At the PBEsol ΔSCF on r2SCAN+rVV10 geometries level, a Ta atom (in C8H20N2OTa; bonded to 2 N and O, and to 2 O of the surface) of the adsorbed product of the step O-Ta(NtBu)(NEt2)2* + H2O → O-Ta(NtBu)(NEt2)(OH)* + HNEt2 (earlier: Ta(NtBu)(NEt2)3 binds at O-H and loses NEt2 as HNEt2) on hydroxylated monoclinic HfO2(-111) surface (2.3 terminal OH/nm², 2.3 bridging OH/nm²) (coverage 0.76 × 10¹⁴ cm⁻²) (remark: not checked against measurements; the product may have lower forms; less sure for a transition metal in a compound) shows a core-level Ta 4f7/2 binding-energy shift (relative to Ta bonded to 4 N in gaseous Ta(NtBu)(NEt2)3) of 1.33 eV.